Relaxed structures from a DFT study of Pt on Au's site at the 1/2⟨110⟩ 60° dislocation in Au (Fm-3m)

They can include metastable forms and reference structures, such as a clean host or a free molecule. Learned potentials proposed many of the starting structures, and made any amorphous part.

The defect in the dipole's cell (Au629Pt), relaxed in PBEsol with the first 426 atoms held:
630
Lattice="43.9403 0 -0.7218 1.2405 28.2963 0.7132 0 0 8.6613" pbc="T T T"
Au 30.898 0.944 -0.379
Au 36.045 0.956 -0.277
Au 27.482 3.318 -0.309
Au 32.586 3.256 -0.284
Au 22.343 3.484 -0.265
Au 42.462 10.467 -0.264
Au 44.093 12.923 -0.321
Au 37.706 3.279 -0.156
Au 29.203 5.614 -0.243
Au 34.266 5.583 -0.192
Au 24.117 5.735 -0.234
Au 30.933 7.942 -0.177
Au 25.957 8.037 -0.189
Au 40.888 8.031 -0.162
Au 37.557 10.347 -0.157
Au 39.202 12.779 -0.186
Au 40.848 15.215 -0.201
Au 42.473 17.647 -0.219
Au 41.219 1.049 -0.068
Au 39.33 5.637 -0.109
Au 35.922 7.942 -0.146
Au 32.637 10.303 -0.128
Au 27.719 10.375 -0.126
Au 29.42 12.727 -0.066
Au 34.316 12.698 -0.105
Au 35.974 15.122 -0.09
Au 37.597 17.567 -0.061
Au 42.842 3.41 -0.025
Au 31.095 15.093 -0.016
Au 32.749 17.485 0.031
Au 39.181 20.022 -0.03
Au 34.386 19.933 0.081
Au 32.21 22.332 0.143
Au 37.485 22.38 0.122
Au 33.931 24.628 0.185
Au 3.418 10.666 0.269
Au 39.146 24.696 0.317
Au 30.442 26.945 0.264
Au 35.608 26.94 0.29
Au 1.867 8.208 0.388
Au 1.799 15.387 0.369
Au 40.818 26.998 0.543
Au 42.774 22.468 0.58
Au 0.494 5.775 0.713
Au 44.384 24.811 0.692
Au 2.457 1.239 0.805
Au 4.097 3.591 0.917
Au 33.466 0.942 1.093
Au 28.332 0.979 1.065
Au 7.662 1.351 1.085
Au 30.035 3.273 1.136
Au 35.143 3.259 1.212
Au 24.919 3.391 1.15
Au 19.751 3.582 1.217
Au 31.735 5.588 1.218
Au 26.666 5.664 1.198
Au 21.545 5.822 1.233
Au 5.761 5.899 1.224
Au 43.357 8.107 1.224
Au 40.011 10.398 1.245
Au 41.647 12.837 1.196
Au 43.294 15.285 1.17
Au 38.634 0.983 1.28
Au 9.334 3.659 1.262
Au 14.542 3.7 1.284
Au 36.798 5.597 1.295
Au 16.305 5.97 1.303
Au 33.429 7.931 1.283
Au 28.44 7.978 1.257
Au 38.409 7.977 1.301
Au 23.492 8.119 1.263
Au 18.646 8.322 1.307
Au 30.175 10.324 1.317
Au 35.1 10.313 1.308
Au 36.76 12.731 1.304
Au 38.409 15.168 1.304
Au 40.026 17.601 1.315
Au 41.597 20.023 1.274
Au 43.805 1.14 1.448
Au 40.27 3.332 1.357
Au 41.872 5.698 1.374
Au 11.007 5.981 1.366
Au 9.122 8.33 1.445
Au 13.89 8.419 1.369
Au 31.869 12.694 1.362
Au 33.537 15.089 1.395
Au 35.174 17.517 1.433
Au 10.721 10.801 1.496
Au 36.775 19.988 1.486
Au 4.005 22.616 1.545
Au 2.067 27.171 1.468
Au 5.866 10.718 1.619
Au 7.485 13.149 1.627
Au 9.132 15.587 1.625
Au 32.012 19.907 1.557
Au 7.477 20.34 1.625
Au 34.857 22.341 1.558
Au 31.326 24.63 1.641
Au 5.604 24.982 1.56
Au 7.237 27.334 1.633
Au 4.296 8.295 1.67
Au 4.246 15.476 1.737
Au 5.88 17.917 1.686
Au 2.531 20.204 1.712
Au 40.108 22.419 1.679
Au 36.535 24.66 1.654
Au 33.023 26.926 1.703
Au 0.971 10.565 1.813
Au 2.598 13.026 1.765
Au 0.98 17.745 1.847
Au 38.207 26.967 1.826
Au 41.772 24.726 1.986
Au 43.414 27.073 2.108
Au 1.488 3.501 2.22
Au 3.093 5.848 2.314
Au 5.052 1.319 2.366
Au 30.898 0.944 2.508
Au 36.045 0.956 2.61
Au 10.262 1.38 2.627
Au 27.482 3.318 2.578
Au 32.586 3.256 2.603
Au 22.343 3.484 2.622
Au 6.723 3.623 2.591
Au 29.203 5.614 2.644
Au 42.462 10.467 2.623
Au 44.093 12.923 2.566
Au 44.024 20.101 2.555
Au 37.706 3.279 2.731
Au 11.938 3.695 2.737
Au 17.148 3.66 2.698
Au 34.266 5.583 2.695
Au 24.117 5.735 2.653
Au 18.942 5.908 2.709
Au 30.933 7.942 2.711
Au 35.922 7.942 2.741
Au 25.957 8.037 2.698
Au 40.888 8.031 2.725
Au 21.054 8.219 2.725
Au 37.557 10.347 2.73
Au 39.202 12.779 2.701
Au 40.848 15.215 2.687
Au 42.473 17.647 2.668
Au 41.219 1.049 2.819
Au 39.33 5.637 2.779
Au 8.383 5.939 2.796
Au 13.651 5.997 2.784
Au 11.514 8.386 2.846
Au 16.263 8.397 2.781
Au 32.637 10.303 2.759
Au 27.719 10.375 2.761
Au 29.42 12.727 2.821
Au 34.316 12.698 2.782
Au 35.974 15.122 2.797
Au 37.597 17.567 2.826
Au 42.842 3.41 2.863
Au 13.146 10.839 2.897
Au 31.095 15.093 2.871
Au 32.749 17.485 2.918
Au 39.181 20.022 2.857
Au 1.439 22.538 2.922
Au 3.031 24.902 2.941
Au 6.713 8.3 2.967
Au 8.297 10.752 2.992
Au 9.92 13.196 3.019
Au 34.386 19.933 2.969
Au 32.21 22.332 3.03
Au 37.485 22.38 3.009
Au 6.548 22.679 3.028
Au 4.653 27.264 2.984
Au 5.044 13.1 3.134
Au 6.69 15.538 3.118
Au 8.333 17.971 3.086
Au 4.998 20.283 3.091
Au 33.931 24.628 3.072
Au 8.168 25.039 3.072
Au 3.418 10.666 3.156
Au 3.428 17.845 3.199
Au 39.146 24.696 3.204
Au 30.442 26.945 3.151
Au 35.608 26.94 3.177
Au 9.827 27.364 3.191
Au 1.867 8.208 3.275
Au 1.799 15.387 3.256
Au 40.818 26.998 3.43
Au 42.774 22.468 3.467
Au 0.494 5.775 3.6
Au 44.384 24.811 3.579
Au 2.457 1.239 3.692
Au 4.097 3.591 3.804
Au 33.466 0.942 3.98
Au 28.332 0.979 3.952
Au 7.662 1.351 3.972
Au 30.035 3.273 4.023
Au 24.919 3.391 4.037
Au 35.143 3.259 4.099
Au 19.751 3.582 4.104
Au 9.334 3.659 4.149
Au 31.735 5.588 4.105
Au 26.666 5.664 4.085
Au 21.545 5.822 4.12
Au 5.761 5.899 4.111
Au 28.44 7.978 4.144
Au 43.357 8.107 4.111
Au 40.011 10.398 4.132
Au 41.647 12.837 4.083
Au 43.294 15.285 4.057
Au 38.634 0.983 4.167
Au 40.27 3.332 4.244
Au 14.542 3.7 4.171
Au 36.798 5.597 4.182
Au 16.305 5.97 4.191
Au 33.429 7.931 4.17
Au 38.409 7.977 4.188
Au 23.492 8.119 4.15
Au 18.646 8.322 4.194
Au 30.175 10.324 4.204
Au 35.1 10.313 4.195
Au 31.869 12.694 4.249
Au 36.76 12.731 4.191
Au 38.409 15.168 4.191
Au 40.026 17.601 4.202
Au 41.597 20.023 4.161
Au 43.805 1.14 4.335
Au 41.872 5.698 4.261
Au 11.007 5.981 4.253
Au 9.122 8.33 4.332
Au 13.89 8.419 4.257
Au 33.537 15.089 4.282
Au 35.174 17.517 4.32
Au 10.721 10.801 4.383
Au 32.012 19.907 4.444
Au 36.775 19.988 4.373
Au 34.857 22.341 4.445
Au 4.005 22.616 4.433
Au 5.604 24.982 4.447
Au 2.067 27.171 4.355
Au 5.866 10.718 4.506
Au 7.485 13.149 4.514
Au 9.132 15.587 4.512
Au 7.477 20.34 4.512
Au 31.326 24.63 4.528
Au 36.535 24.66 4.541
Au 7.237 27.334 4.52
Au 4.296 8.295 4.557
Au 4.246 15.476 4.624
Au 5.88 17.917 4.573
Au 2.531 20.204 4.599
Au 40.108 22.419 4.566
Au 33.023 26.926 4.59
Au 0.971 10.565 4.7
Au 2.598 13.026 4.652
Au 0.98 17.745 4.734
Au 38.207 26.968 4.713
Au 41.772 24.726 4.873
Au 43.414 27.073 4.996
Au 1.488 3.501 5.107
Au 3.093 5.848 5.201
Au 5.052 1.319 5.253
Au 30.898 0.944 5.395
Au 44.024 20.101 5.442
Au 36.045 0.956 5.497
Au 10.262 1.38 5.514
Au 27.482 3.318 5.465
Au 32.586 3.256 5.49
Au 22.343 3.484 5.51
Au 6.723 3.623 5.478
Au 29.203 5.614 5.531
Au 24.117 5.735 5.54
Au 42.462 10.467 5.51
Au 44.093 12.923 5.453
Au 37.706 3.279 5.618
Au 11.938 3.695 5.624
Au 17.148 3.66 5.586
Au 34.266 5.583 5.582
Au 18.942 5.908 5.596
Au 30.933 7.942 5.598
Au 35.922 7.942 5.628
Au 25.957 8.037 5.586
Au 40.888 8.031 5.612
Au 21.054 8.219 5.612
Au 32.637 10.303 5.647
Au 37.557 10.347 5.617
Au 27.719 10.375 5.648
Au 39.202 12.779 5.588
Au 40.848 15.215 5.574
Au 42.473 17.647 5.555
Au 41.219 1.049 5.706
Au 39.33 5.637 5.666
Au 8.383 5.94 5.683
Au 13.651 5.997 5.671
Au 11.514 8.386 5.733
Au 16.263 8.397 5.668
Au 29.42 12.727 5.709
Au 34.316 12.698 5.669
Au 35.974 15.122 5.685
Au 37.597 17.567 5.713
Au 39.181 20.022 5.744
Au 42.842 3.41 5.75
Au 13.145 10.839 5.784
Au 31.095 15.093 5.758
Au 32.749 17.485 5.805
Au 1.439 22.538 5.809
Au 3.031 24.902 5.828
Au 6.713 8.3 5.855
Au 8.297 10.752 5.879
Au 9.92 13.196 5.906
Au 34.386 19.933 5.856
Au 32.21 22.332 5.917
Au 37.485 22.38 5.896
Au 6.548 22.679 5.916
Au 4.653 27.264 5.871
Au 3.418 10.666 6.043
Au 5.044 13.1 6.021
Au 6.69 15.538 6.005
Au 8.333 17.971 5.973
Au 4.998 20.283 5.978
Au 33.931 24.628 5.959
Au 8.168 25.039 5.959
Au 30.442 26.945 6.038
Au 1.799 15.387 6.143
Au 3.428 17.845 6.086
Au 39.146 24.696 6.091
Au 35.608 26.94 6.064
Au 9.827 27.364 6.078
Au 1.867 8.208 6.162
Au 40.818 26.998 6.317
Au 42.774 22.468 6.354
Au 0.494 5.775 6.487
Au 44.384 24.811 6.466
Au 2.457 1.239 6.579
Au 4.097 3.591 6.692
Au 28.332 0.979 6.839
Au 33.466 0.942 6.867
Au 7.662 1.351 6.859
Au 30.035 3.273 6.91
Au 24.919 3.391 6.925
Au 43.294 15.285 6.944
Au 35.143 3.259 6.987
Au 19.751 3.582 6.991
Au 9.334 3.659 7.037
Au 31.735 5.588 6.992
Au 26.666 5.664 6.973
Au 21.545 5.822 7.007
Au 5.761 5.899 6.998
Au 28.44 7.978 7.031
Au 23.492 8.119 7.038
Au 43.357 8.107 6.999
Au 40.011 10.398 7.019
Au 41.647 12.837 6.971
Au 41.597 20.023 7.048
Au 38.634 0.983 7.053
Au 40.27 3.332 7.131
Au 14.542 3.7 7.058
Au 36.798 5.597 7.069
Au 41.872 5.698 7.149
Au 11.007 5.981 7.14
Au 16.305 5.97 7.078
Au 33.429 7.931 7.057
Au 38.409 7.977 7.075
Au 18.646 8.322 7.081
Au 13.89 8.419 7.144
Au 30.175 10.324 7.091
Au 35.1 10.313 7.083
Au 31.869 12.694 7.136
Au 36.76 12.731 7.079
Au 38.409 15.168 7.079
Au 40.026 17.601 7.09
Au 43.805 1.14 7.223
Au 9.122 8.33 7.219
Au 33.537 15.089 7.17
Au 35.174 17.517 7.208
Au 2.067 27.171 7.242
Au 10.721 10.801 7.27
Au 32.012 19.907 7.332
Au 36.775 19.988 7.26
Au 34.857 22.341 7.333
Au 4.005 22.616 7.32
Au 5.604 24.982 7.334
Au 4.296 8.295 7.444
Au 5.866 10.718 7.393
Au 7.485 13.149 7.402
Au 9.132 15.587 7.399
Au 7.477 20.34 7.399
Au 31.326 24.63 7.415
Au 36.535 24.66 7.429
Au 7.237 27.334 7.407
Au 2.598 13.026 7.539
Au 4.246 15.476 7.511
Au 5.88 17.917 7.461
Au 2.531 20.204 7.486
Au 40.108 22.419 7.454
Au 33.023 26.926 7.478
Au 0.971 10.565 7.586
Au 0.98 17.745 7.621
Au 38.207 26.967 7.601
Au 41.772 24.726 7.76
Au 43.414 27.073 7.883
Au 1.488 3.502 7.994
Au 5.052 1.319 8.14
Au 3.093 5.848 8.088
Au 44.024 20.101 8.33
Au 10.262 1.38 8.401
Au 6.723 3.623 8.365
Au 11.938 3.695 8.511
Au 17.148 3.66 8.472
Au 18.942 5.908 8.483
Au 21.054 8.219 8.499
Au 8.383 5.939 8.569
Au 13.651 5.997 8.558
Au 11.514 8.386 8.62
Au 16.263 8.397 8.555
Au 6.713 8.3 8.741
Au 13.146 10.839 8.671
Au 1.439 22.538 8.695
Au 3.031 24.902 8.715
Au 8.297 10.752 8.766
Au 9.92 13.196 8.793
Au 6.548 22.679 8.802
Au 8.168 25.039 8.846
Au 4.653 27.264 8.757
Au 5.044 13.1 8.908
Au 6.69 15.538 8.892
Au 8.333 17.971 8.86
Au 4.998 20.283 8.865
Au 3.428 17.845 8.973
Au 9.827 27.364 8.965
Au 25.76 1.046 -0.359
Au 20.598 1.245 -0.286
Au 24.539 12.893 -0.035
Au 26.216 15.229 0.035
Au 21.352 15.459 0.076
Au 27.897 17.572 0.099
Au 23.057 17.785 0.145
Au 29.636 19.94 0.146
Au 18.183 17.982 0.167
Au 24.832 20.123 0.201
Pt 19.93 20.3 0.222
Au 26.92 22.431 0.219
Au 28.718 24.677 0.23
Au 21.74 22.588 0.27
Au 23.516 24.848 0.304
Au 25.266 27.092 0.327
Au 20.11 27.289 0.395
Au 23.182 1.142 1.118
Au 18.013 1.333 1.192
Au 12.849 1.399 1.217
Au 25.274 10.453 1.324
Au 20.419 10.671 1.358
Au 15.573 10.832 1.417
Au 26.976 12.796 1.393
Au 22.107 13.007 1.427
Au 12.357 13.234 1.534
Au 17.24 13.2 1.472
Au 28.653 15.142 1.456
Au 23.783 15.34 1.501
Au 18.916 15.554 1.536
Au 30.322 17.503 1.511
Au 14.024 15.635 1.565
Au 25.476 17.675 1.57
Au 20.616 17.909 1.595
Au 10.791 18.009 1.62
Au 15.719 18.01 1.608
Au 27.247 20.021 1.62
Au 12.46 20.394 1.639
Au 29.555 22.365 1.626
Au 9.081 22.722 1.625
Au 22.378 20.22 1.653
Au 17.464 20.359 1.654
Au 24.321 22.518 1.693
Au 14.146 22.739 1.703
Au 19.22 22.652 1.709
Au 26.115 24.76 1.711
Au 10.732 25.063 1.705
Au 27.856 27.005 1.733
Au 20.952 24.945 1.773
Au 15.842 25.057 1.784
Au 22.686 27.199 1.808
Au 12.408 27.381 1.825
Au 17.543 27.352 1.858
Au 25.761 1.048 2.528
Au 20.598 1.246 2.601
Au 15.431 1.386 2.659
Au 22.841 10.557 2.781
Au 17.998 10.771 2.828
Au 24.538 12.893 2.852
Au 19.677 13.119 2.893
Au 14.799 13.238 2.944
Au 26.215 15.23 2.923
Au 21.35 15.466 2.96
Au 11.576 15.624 3.034
Au 16.471 15.607 2.993
Au 27.897 17.572 2.987
Au 23.048 17.793 3.031
Au 29.634 19.94 3.033
Au 13.255 18.024 3.053
Au 18.169 17.96 3.055
Au 24.827 20.124 3.084
Au 19.929 20.298 3.101
Au 9.965 20.378 3.07
Au 14.966 20.388 3.093
Au 26.923 22.432 3.106
Au 11.615 22.74 3.112
Au 28.719 24.678 3.117
Au 21.763 22.608 3.161
Au 16.682 22.716 3.162
Au 23.529 24.86 3.191
Au 18.399 25.006 3.224
Au 13.291 25.068 3.204
Au 25.272 27.097 3.213
Au 20.11 27.291 3.282
Au 14.978 27.382 3.298
Au 23.183 1.143 4.005
Au 18.012 1.333 4.08
Au 12.85 1.399 4.103
Au 25.273 10.454 4.211
Au 20.42 10.671 4.245
Au 15.573 10.83 4.304
Au 26.976 12.796 4.28
Au 22.106 13.015 4.314
Au 28.653 15.142 4.342
Au 12.357 13.234 4.421
Au 17.24 13.196 4.361
Au 23.781 15.344 4.388
Au 18.916 15.546 4.424
Au 30.321 17.503 4.399
Au 14.023 15.635 4.454
Au 25.472 17.678 4.455
Au 20.614 17.894 4.49
Au 10.792 18.01 4.506
Au 15.714 18.009 4.496
Au 27.242 20.021 4.507
Au 22.391 20.226 4.548
Au 12.466 20.395 4.525
Au 29.557 22.365 4.513
Au 9.082 22.722 4.512
Au 17.453 20.355 4.55
Au 24.329 22.519 4.581
Au 14.149 22.737 4.589
Au 19.219 22.668 4.607
Au 26.119 24.761 4.599
Au 10.732 25.063 4.592
Au 27.859 27.006 4.621
Au 20.954 24.952 4.66
Au 15.845 25.055 4.671
Au 22.688 27.201 4.695
Au 17.545 27.348 4.744
Au 12.408 27.382 4.711
Au 25.762 1.048 5.416
Au 20.597 1.245 5.489
Au 15.431 1.385 5.546
Au 22.842 10.558 5.667
Au 17.998 10.771 5.716
Au 24.539 12.896 5.738
Au 19.678 13.117 5.78
Au 14.798 13.238 5.831
Au 26.216 15.231 5.809
Au 21.35 15.466 5.856
Au 11.576 15.625 5.921
Au 16.471 15.609 5.881
Au 27.896 17.573 5.872
Au 23.048 17.794 5.921
Au 13.254 18.025 5.941
Au 18.17 17.962 5.937
Au 29.635 19.94 5.919
Au 24.827 20.125 5.98
Au 19.931 20.304 6.007
Au 9.966 20.378 5.956
Au 14.966 20.389 5.989
Au 26.923 22.433 5.994
Au 21.763 22.608 6.041
Au 11.616 22.74 5.999
Au 28.719 24.678 6.005
Au 16.683 22.715 6.051
Au 23.53 24.86 6.078
Au 18.398 25.006 6.121
Au 13.29 25.069 6.09
Au 25.272 27.097 6.101
Au 20.109 27.289 6.17
Au 14.978 27.383 6.185
Au 23.183 1.142 6.893
Au 18.013 1.333 6.967
Au 12.849 1.4 6.99
Au 25.274 10.454 7.098
Au 20.419 10.671 7.133
Au 15.572 10.831 7.191
Au 26.976 12.796 7.166
Au 22.108 13.009 7.2
Au 17.241 13.199 7.248
Au 28.653 15.143 7.229
Au 12.357 13.235 7.309
Au 23.784 15.342 7.275
Au 14.024 15.637 7.341
Au 18.917 15.553 7.312
Au 30.322 17.503 7.285
Au 25.476 17.676 7.342
Au 20.615 17.912 7.387
Au 10.791 18.009 7.394
Au 15.719 18.012 7.383
Au 27.247 20.021 7.393
Au 22.38 20.223 7.445
Au 12.46 20.394 7.413
Au 17.465 20.357 7.447
Au 29.555 22.364 7.4
Au 9.081 22.722 7.399
Au 24.321 22.518 7.469
Au 14.146 22.739 7.475
Au 19.217 22.654 7.504
Au 26.116 24.76 7.487
Au 20.952 24.944 7.547
Au 10.732 25.063 7.479
Au 27.857 27.005 7.509
Au 15.842 25.058 7.556
Au 22.686 27.198 7.583
Au 12.408 27.381 7.598
Au 17.543 27.353 7.631
Au 15.431 1.386 8.433
Au 22.842 10.556 8.554
Au 17.998 10.772 8.603
Au 19.677 13.119 8.667
Au 14.8 13.242 8.718
Au 11.576 15.625 8.808
Au 16.477 15.62 8.768
Au 13.255 18.024 8.828
Au 9.964 20.378 8.844
Au 14.96 20.389 8.872
Au 11.614 22.74 8.886
Au 16.672 22.722 8.937
Au 18.395 25.011 9.004
Au 13.29 25.069 8.977
Au 14.977 27.383 9.072

The defect in the perfect supercell (Au242Pt), relaxed in PBEsol with the first 36 atoms held:
243
Lattice="22.5026 0 1.4436 12.5015 21.2157 1.4436 0 0 8.6613" pbc="T T T"
Au 7.501 7.072 1.444
Au 9.168 9.429 1.444
Au 8.334 4.715 2.887
Au 10.001 7.072 2.887
Au 6.667 9.429 2.887
Au 11.668 9.429 2.887
Au 18.336 11.787 2.887
Au 23.336 11.787 2.887
Au 20.002 14.144 2.887
Au 21.669 16.501 2.887
Au 7.501 7.072 4.331
Au 9.168 9.429 4.331
Au 20.836 11.787 4.331
Au 22.503 14.144 4.331
Au 8.334 4.715 5.774
Au 10.001 7.072 5.774
Au 6.667 9.429 5.774
Au 11.668 9.429 5.774
Au 18.336 11.787 5.774
Au 23.336 11.787 5.774
Au 20.002 14.144 5.774
Au 21.669 16.501 5.774
Au 7.501 7.072 7.218
Au 9.168 9.429 7.218
Au 20.836 11.787 7.218
Au 22.503 14.144 7.218
Au 8.334 4.715 8.661
Au 10.001 7.072 8.661
Au 6.667 9.429 8.661
Au 11.668 9.429 8.661
Au 18.336 11.787 8.661
Au 23.336 11.787 8.661
Au 20.002 14.144 8.661
Au 21.669 16.501 8.661
Au 20.836 11.787 10.105
Au 22.503 14.144 10.105
Au 2.485 0.001 1.438
Au 7.499 0 1.444
Au 12.507 0.001 1.442
Au 17.523 0 1.431
Au 19.177 2.337 1.434
Au 4.165 2.356 1.442
Au 9.168 2.357 1.443
Au 14.17 2.357 1.443
Au 5.834 4.713 1.442
Au 10.835 4.714 1.443
Au 15.836 4.714 1.443
Au 12.502 7.071 1.443
Au 17.503 7.067 1.442
Au 14.168 9.43 1.443
Au 10.835 11.789 1.443
Au 15.835 11.786 1.443
Au 12.5 14.149 1.442
Au 14.167 16.503 1.443
Au 4.99 0 2.886
Au 10.004 0 2.887
Au 15.017 0 2.881
Au 20.001 -0.001 2.874
Au 1.669 2.358 2.886
Au 6.666 2.356 2.886
Au 11.671 2.356 2.886
Au 16.675 2.352 2.883
Au 21.673 2.361 2.89
Au 3.335 4.715 2.886
Au 13.336 4.714 2.886
Au 18.34 4.699 2.881
Au 23.337 4.716 2.886
Au 5.001 7.072 2.887
Au 15.003 7.07 2.886
Au 20.001 7.068 2.885
Au 25.002 7.072 2.886
Au 16.669 9.427 2.887
Au 21.668 9.429 2.886
Au 26.669 9.429 2.886
Au 8.336 11.787 2.886
Au 13.334 11.79 2.887
Au 28.337 11.787 2.886
Au 10.002 14.148 2.885
Au 14.999 14.146 2.886
Au 25.004 14.145 2.886
Au 30.005 14.146 2.885
Au 11.663 16.517 2.881
Au 16.667 16.502 2.887
Au 26.671 16.504 2.886
Au 31.67 16.508 2.885
Au 13.327 18.865 2.883
Au 18.334 18.86 2.887
Au 23.337 18.86 2.887
Au 28.342 18.862 2.884
Au 33.329 18.878 2.874
Au 2.485 0.001 4.334
Au 7.498 0 4.329
Au 12.513 0 4.329
Au 22.494 0.005 4.329
Au 4.165 2.356 4.33
Au 9.169 2.357 4.329
Au 14.175 2.354 4.329
Au 19.176 2.351 4.328
Au 5.834 4.713 4.33
Au 10.835 4.714 4.33
Au 15.84 4.71 4.329
Au 20.836 4.717 4.329
Au 12.502 7.072 4.33
Au 17.506 7.061 4.329
Au 22.502 7.074 4.33
Au 14.169 9.429 4.33
Au 19.168 9.427 4.33
Au 24.169 9.431 4.33
Au 10.835 11.789 4.33
Au 15.835 11.788 4.33
Au 25.837 11.788 4.33
Au 17.501 14.145 4.33
Au 27.504 14.145 4.33
Au 12.498 14.156 4.33
Au 14.164 16.507 4.329
Au 19.168 16.502 4.33
Au 24.17 16.503 4.33
Au 29.168 16.5 4.329
Au 15.829 18.862 4.329
Au 20.835 18.859 4.33
Au 25.839 18.861 4.329
Au 30.833 18.855 4.331
Au 4.996 0 5.773
Au 10.004 0.001 5.772
Au 15.017 0 5.777
Au 20.003 0.002 5.781
Au 1.662 2.355 5.774
Au 6.667 2.356 5.773
Au 11.67 2.356 5.772
Au 16.677 2.352 5.774
Au 21.673 2.363 5.769
Au 3.333 4.713 5.774
Au 13.336 4.714 5.772
Au 18.341 4.7 5.777
Au 23.338 4.717 5.773
Au 5 7.071 5.774
Au 15.004 7.07 5.772
Au 20.001 7.069 5.774
Au 25.003 7.072 5.774
Au 16.669 9.427 5.772
Au 21.668 9.429 5.774
Au 26.669 9.429 5.774
Au 8.336 11.787 5.774
Au 13.334 11.79 5.772
Au 28.337 11.786 5.774
Au 10.002 14.149 5.774
Au 15 14.146 5.772
Au 25.003 14.145 5.774
Au 30.004 14.142 5.773
Au 11.663 16.518 5.776
Au 16.667 16.503 5.772
Au 26.668 16.502 5.774
Au 31.67 16.5 5.772
Au 13.328 18.865 5.774
Au 18.333 18.86 5.773
Au 23.338 18.86 5.774
Au 28.335 18.858 5.772
Au 33.33 18.866 5.771
Au 30.012 21.212 5.771
Au 2.491 -0.001 7.217
Au 7.501 0 7.217
Au 12.505 0.001 7.216
Au 17.524 0.001 7.223
Au 22.482 0.003 7.226
Au 19.178 2.339 7.225
Au 4.165 2.355 7.216
Au 9.167 2.357 7.216
Au 14.171 2.357 7.214
Au 5.833 4.713 7.217
Au 10.835 4.714 7.217
Au 15.836 4.714 7.215
Au 20.836 4.708 7.217
Au 12.502 7.072 7.217
Au 17.503 7.068 7.216
Au 22.501 7.07 7.218
Au 14.168 9.431 7.216
Au 19.168 9.427 7.217
Au 24.169 9.43 7.218
Au 10.835 11.789 7.217
Au 15.835 11.786 7.216
Au 25.837 11.788 7.218
Au 12.501 14.149 7.216
Au 17.501 14.145 7.217
Au 27.504 14.145 7.218
Au 14.167 16.504 7.215
Au 19.168 16.502 7.217
Au 24.169 16.503 7.218
Au 29.169 16.5 7.216
Au 15.834 18.86 7.215
Au 20.836 18.86 7.217
Au 25.839 18.861 7.218
Au 30.833 18.856 7.211
Au 4.997 0 8.661
Au 10.002 0.001 8.661
Au 15.011 0.003 8.658
Pt 20.002 0.001 8.658
Au 21.658 2.341 8.661
Au 1.662 2.355 8.659
Au 6.666 2.356 8.66
Au 11.669 2.357 8.659
Au 16.666 2.361 8.659
Au 3.332 4.713 8.659
Au 13.336 4.714 8.66
Au 18.337 4.706 8.659
Au 23.329 4.704 8.66
Au 5 7.071 8.661
Au 15.002 7.072 8.66
Au 20.001 7.067 8.66
Au 24.999 7.067 8.66
Au 16.669 9.428 8.66
Au 21.668 9.428 8.661
Au 26.668 9.428 8.661
Au 8.336 11.788 8.661
Au 13.335 11.789 8.66
Au 28.337 11.787 8.661
Au 10.002 14.15 8.66
Au 15.001 14.145 8.66
Au 25.004 14.145 8.661
Au 30.005 14.147 8.661
Au 11.667 16.511 8.659
Au 16.668 16.503 8.66
Au 26.672 16.504 8.661
Au 31.671 16.509 8.66
Au 13.338 18.857 8.659
Au 18.335 18.859 8.661
Au 23.337 18.861 8.661
Au 28.342 18.862 8.661
Au 33.33 18.88 8.665
Au 22.481 0.001 10.095
Au 20.835 4.708 10.103
Au 22.501 7.07 10.103
Au 19.168 9.427 10.104
Au 24.169 9.43 10.104
Au 25.838 11.789 10.104
Au 17.501 14.145 10.104
Au 27.507 14.149 10.104
Au 19.168 16.502 10.105
Au 24.17 16.503 10.104
Au 29.178 16.513 10.104
Au 15.833 18.86 10.105
Au 20.837 18.859 10.104
Au 25.839 18.862 10.104
Au 30.849 18.877 10.101
